Crystal; Space group; expt.; Method; Formation enthalpy [eV/atom]
Ho₄GeSi₃; Pmm2; -; r²SCAN; -0.9
chalcopyrite CdGeAs2; I-42d; formation enthalpy -64.8 kJ/mol; HSE06+D3; -0.1
MgF2; Pa-3; MgF2 (sellaite, P42/mnm): formation enthalpy -1124.2 kJ/mol (298.15 K); r2SCAN+rVV10; -3.8
La9Ni5O19; Pmma; -; r²SCAN; -2.9
Sc₂SnO₅; C2/c; -; r²SCAN; -2.9
BaMg₂O₃; Immm; -; HSE06; -2.7
Ac2S3; Pnma; -; r²SCAN; -2.5
thallium(I) orthovanadate; Imm2; -; r²SCAN; -1.7